Formula  Space group  Theory  Plasma frequency [eV]  RMS Fermi velocity [×10⁵ m/s]  Bulk resistivity × electron mean free path [×10⁻¹⁶ Ω m²]  Lowest free-carrier plasma energy [eV]  ωp,max [eV]  Best-axis ρλ [×10⁻¹⁶ Ω m²]
CaAg₅Zn₂  Immm  r²SCAN  5.47  8.01  14.1  5.33  5.73  13.5
Ca₃Mg₄  P6₃/m  r²SCAN  3.60  4.54  18.6  3.51  3.76  16.4
Mg₄Rh₃Ag  R3̄m  r²SCAN  5.08  6.16  13.7  4.94  5.14  13.6
BaMgZn  C2/m  r²SCAN  3.27  3.91  19.7  2.41  4.00  13.5
Ba₃Pt₂Au₄  C2/m  r²SCAN  3.74  7.10  25.6  2.39  4.36  19.2
NiRh₃Se₈  C2/m  r²SCAN+rVV10  3.56  4.46  18.6  2.95  3.88  15.9
ScPd₇As₂  I4/mmm  r²SCAN  3.99  5.01  18.1  3.81  4.07  16.3
MgZrAgSn  Pmmm  r²SCAN  4.36  6.30  17.2  3.27  5.04  12.9
Pd₉Bi₂Te  P4/mmm  r²SCAN  3.49  2.91  14.0  3.46  3.54  13.7
ScZrRu  C2/m  r²SCAN  3.61  3.13  13.0  3.28  3.94  10.5
Mg3CuSi2  Pnma  r²SCAN  3.51  4.95  20.8  2.87  4.36  15.1
BaMg₄Si₂  Cmmm  r²SCAN  3.96  7.22  23.7  3.42  4.67  17.8